With BEEF-vdW, we obtain for Ta6PdPt in Pm-3, cubic (uniaxial strain ε = +0.8% along [111]) a calculated band gap of 0.00 eV. With vdW-DF3-opt1, we obtain for SrPtGe2 in R-3m, rhombohedral a density of states within about 0.2 eV of the Fermi level of 0.311 states/eV per atom and a mean Fermi velocity of 7.044 10⁵ m/s. With PET-OMat-S (machine-learned potential), we obtain for W2ZrPd4Ge2Si2 in Immm, orthorhombic a shear modulus (Hill average) of 58.46 GPa, a Young's modulus (Hill average) of 157.9 GPa, a Poisson's ratio (Hill average) of 0.350, a longitudinal speed of sound in a polycrystal of 4.936 km/s, a transverse speed of sound in a polycrystal of 2.369 km/s and an elastic Debye temperature of 316.5 K. Calculations on Ti7CoCu8 in Pmm2, orthorhombic (uniaxial strain ε = +3% along [001]) with DFT (r2SCAN) yield a lattice constant a of 3.058 Å, a lattice constant b of 12.07 Å, a lattice constant c of 5.995 Å, a density of 6.771 g/cm³, a mean distance to the nearest neighbour of 2.527 Å and a shortest distance from Co to its first shell of neighbours of 2.434 Å.